1. Mg6Bi2N(111) surface (Fm-3m, cubic), 15.6 Å film: HSE calculated band gap 0.00 eV
2. SrB2C2 (I4/mcm, tetragonal): HISS calculated band gap 1.14 eV
3. Cu2HfSe2Te (C2/m), (110) surface, 11.5 Å film: HSE calculated band gap 1.60 eV
4. TiPd4Ni3Ge4 (P-42m), (001) surface, 6.4 Å film: GGA-PBEsol calculated band gap 0.00 eV
5. Ca6VS7O (I4mm, tetragonal): r²SCAN calculated band gap 1.33 eV
6. ordered AlP0.5As0.5(11-20) surface (R-3m, rhombohedral), 9.0 Å film: GGA-PBEsol calculated band gap 0.00 eV
7. TiNbMo2(110) surface (Fm-3m, cubic), 6.7 Å film: GGA-PBEsol calculated band gap 0.00 eV
8. Ca2HfPbO6(010) surface (P2_1/c, monoclinic), 8.7 Å film: HSE calculated band gap 3.16 eV
9. Al2Te2BrI (P1, triclinic): EV93 calculated band gap 2.09 eV
10. Sr2SbBr (I41/amd), (101) surface, 11.6 Å film: r2SCAN+D4+SOC calculated band gap 1.52 eV
11. CrZn4, (110) film, about 13 Å thick ({210} on the underlying cubic axes), with Cd for the outermost Zn: HSE calculated band gap 0.00 eV
12. FrK2H3 (P-3m1, trigonal): r²SCAN calculated band gap 2.77 eV